DFT results

LDA run on CdAl4P4S (R3m) finished: volume = 21 Å³ per atom
PBEsol run on MnCr7 (I4/mmm) (remark: doubtful) finished: volume = 11 Å³ per atom
PET-OMat-S (machine-learned potential) run on SnSi4 (Imm2) finished: volume = 23 Å³ per atom
BEEF-vdW run on MnRh2Ga (Fm-3m), -1.5% uniaxial strain along [001] finished: volume = 14 Å³ per atom
SG4 run on MgHgTe2 (P-4m2) finished: volume = 34 Å³ per atom
rev-vdW-DF2 run on 3R-MoSe2, -1.6% strain applied along the [0001] axis finished: volume = 20 Å³ per atom
r2SCAN run on Ag6Au2TeSe3 (R3) finished: volume = 23 Å³ per atom
vdW-DF2 run on CaPdBr5 (C2/c) (remark: doubtful: it relaxed to a cell whose proportions differ from the given one's by over 8%) finished: volume = 32 Å³ per atom